rev-vdW-DF2//r2SCAN+rVV10 run on initially bare 4H-SiC(11-20) after adsorption of 7.5 O per nm², reaction H2O(g) → O(surface) + H2(g), 1.07 nm² cell (remark: r2SCAN+rVV10 missed its lab check on metals; a rebuilt layer, which a real surface needn't reach) finished: mean reaction energy (from zero up to this coverage) = -1.86 eV
r2SCAN run on In-Ga-Zn oxide (amorphous, 1:3:2 metal atomic ratio), O atom (bonded to 3 Ga and 1 Zn; to 2 Ga and 1 Zn without the defect; 3.77 Å from the defect) at interstitial H (charge +1; as a hydroxyl; nearest metals Ga at 2.4 Å, Zn at 2.6 Å, In at 3.0 Å, Ga at 3.1 Å and Zn at 3.3 Å) (remark: such values missed their lab check; a learned potential made the glass) finished: quadrupole coupling C_Q of ¹⁷O = 2.93 MHz, field-gradient asymmetry η = 0.75
HSE06-D3(BJ)//r2SCAN+rVV10 run on Ge(100)-2×1 with the dangling bond of every dimer atom saturated by one H, etch step (*Ge)2(*GeH)Ge(OH) + HF(g) → (*Ge)2GeF(OH) + *GeH2 (HF breaking the Ge-Ge dimer bond), 1.28 nm² cell (remark: its k-points omit Γ, so the gap may be too wide) finished: theoretical gap of the thin slab with its surface states (before the step) = 1.75 eV, highest occupied level of the slab (before the step, relative to vacuum) = -5.12 eV, lowest unoccupied level of the slab (before the step, relative to vacuum) = -3.37 eV, theoretical gap of the thin slab with its surface states (at the transition state) = 1.63 eV, theoretical gap of the thin slab with its surface states (with the products adsorbed) = 1.83 eV
r2SCAN molecular dynamics run on Si(100)-2×1 fully covered by Br-Si-Si-Br dimers, one impact of a neutral 25 eV Cl atom, incident along the normal, aimed at a point 0.1 Å from the highest Si atom, on a line that passes 0.77 Å from Br 2.1 Å above the top and 0.10 Å from Si at the top, slab at 0 K (remark: not checked against measurements; one trajectory, not a mean) finished: kinetic energy of the reflected Cl = 3.14 eV, share of its energy that the reflected Cl keeps = 12.5 %, exit angle of the reflected Cl (from the normal) = 42 degrees, scattering angle of the reflected Cl (from its incident direction) = 138 degrees
r2SCAN+rVV10 run on a single Mg adatom at an A step (with a square microfacet) of Mg(0001) (remark: this method missed its lab check on metal adatoms) finished: adsorption energy at the step's foot, from the free atom (negative if bound) = -1.597 eV
HSE06 run on α-Al2O3 [R-3c], Zn on Al's site next to a vacancy of O, charge 0, spin 1/2, about C1 symmetry, nucleus: Al with 5 O at 1.80 to 1.96 Å, 3.33 Å from the atom with the most spin (remark: the isotropic part lacks core polarization) finished: principal ²⁷Al hyperfine value (smallest in size) = 24.9 MHz, principal ²⁷Al hyperfine value (middle in size) = 25.0 MHz, principal ²⁷Al hyperfine value (largest in size) = 42.9 MHz
rev-vdW-DF2 run on TaF5 on the Si-terminated (10-12) surface of TaSi2 precovered with 7.9 Cl/nm², 1.53 nm² cell (remark: the surface itself rearranges; the layer rearranges into a lower form than its reference; may include a further rebuilding of the surface) finished: longest Ta-F bond length within the adsorbate = 1.91 Å
r2SCAN run on Ru substituting for Ni at the coincidence interface of NiAl(110) with Ta-terminated WC-type TaN(0001), one solute atom per 1.51 nm², matched at 13:20 surface cells, rotated by 16.1°, TaN strained by 1.5% and -0.6% (remark: not checked against measurements; an idealized interface, with no sites tried inside the TaN) finished: segregation energy from a substitutional site in bulk NiAl (negative if bound) (most stable site) = -0.18 eV